* O at the Σ5 [001] symmetric tilt grain boundary with (310) boundary plane in fcc Ir, interstitial impurity, 1.07 impurity atoms per nm²: r²SCAN minimum O-Ir distance 2.03 Å, Bader charge of the O solute -0.91 e, expansion normal to the boundary relative to the clean boundary 0.05 Å